Computed values

Pb2O3 (space group Cmcm), +1% uniaxial strain along [100]
functional: PET-MAD-S 1.6 (machine-learned potential)
E_strain: 0.889 meV atom⁻¹
σ (uniaxial, tension positive): 1.857 GPa

Cl6 Cs2 Sc1 Tl1 (space group Fm-3m), +1.6% (001) biaxial strain
functional: MACE-MPA-0 (machine-learned potential)
E_strain: 2.518 meV atom⁻¹
average in-plane normal stress (+ tensile, − compressive): 0.679 GPa

Cd1 Hg1 S1 Te1 (space group P3m1), uniaxial strain ∥ [11-20]: -0.75%
functional: DFT (PBEsol)
E_strain: 0.201 meV atom⁻¹
σ (uniaxial, tension positive): -0.281 GPa

trirutile-type lithium hexafluorotitanate, uniaxial strain ∥ [100]: -1.5%
functional: DFT (r2SCAN)
E_strain: 0.431 meV atom⁻¹
σ (uniaxial, tension positive): -0.878 GPa